{"formula": "(011) twin boundary in monoclinic HfO2 with Si substituted on a Hf site", "case": "substituting on the most open Hf site, charge 0, one solute atom per 1.13 nm²", "xc": "r2SCAN", "remark": "not checked against measurements", "solute segregation energy, referenced to a substitutional site in bulk HfO2 (negative values favour segregation) [eV]": -1.53}